Within PBEsol on r2SCAN geometries, the recoil ejection of HfBr from the surface of (001) face of monoclinic HfO₂, reconstructed while bare and then modified by replacing O with 2 Br at 0.9 per nm² (kick along the outward normal to the group HfBr as a whole with ligands that it shared with its neighbours, which has 4 Hf-O and 1 Hf-Br bonds to the surface and whose Hf lies 1.93 Å below the highest atom, 1.06 nm² cell at 0 K) (remark: not checked against measurements) is found to have a single-point removal energy of neutral HfBr with no geometry optimization of 18.80 eV.